Calculated properties

## Σ9 (221)[1-10] symmetric tilt grain boundary in fluorite CoSi2 with Al at the Si site, number of solute atoms per unit GB area = 2.36 nm⁻²
LAK + Landauer transport results
remark: the same calculation in r2SCAN missed its lab check on pure metals' clean boundaries; may not be converged
solute-induced increase in specific grain boundary resistance: -0.23 fΩ m²
resistance–area product (RA): 1.82 fΩ m²
R̄: 59.5 %
conductance per area from the Landauer formula: 0.3267 ×10¹⁵ S/m²

## Sn at the [1-10]-tilt Σ3 (111) symmetric grain boundary in bcc W, substitutional (W replaced), solute loading 5.75 atoms per nm²
r2SCAN + Landauer transport results
remark: this method missed its lab check on pure metals' clean boundaries; may not be converged
solute-induced increase in specific grain boundary resistance: 0.62 fΩ m²
resistance–area product (RA): 2.09 fΩ m²
R̄: 63.9 %
conductance per area from the Landauer formula: 0.3048 ×10¹⁵ S/m²